monoclinic HfO2 [P21/c], S on O's site next to Sn on Hf's site, charge -1, spin 1/2, on the O site with 3 Hf at a mean 2.08 Å, about C1 symmetry, nucleus: Hf with 7 O at 2.06 to 2.20 Å, 3.88 Å from the atom with the most spin by DD-PBE0 on HSE06 geometries (remark: this charge is never the stable one) -> Voronoi spin population of the atom 0.009 electrons
4H-silicon carbide [P63mc], Ga–O defect pair (Ga_Si–O_C), 4H polytype, charge 0, spin 1/2, on the hexagonal site of Si and the quasi-cubic site of C, about C1 symmetry, nucleus: Si with 4 C at 1.84 to 1.89 Å, 3.15 Å from the atom with the most spin by PBEsol on HSE06 geometries -> Voronoi spin population of the atom 0.017 electrons